{"formula": "Mg₂₆SnSe₂₇", "sg": "F4̄3m, #216", "xc": "HSEsol", "calculated band gap [eV]": 1.65}
{"formula": "KCa₆Bi₂SeCl₅", "sg": "I4mm, #107", "xc": "r2SCAN", "net magnetic moment [μB per atom]": 0.00}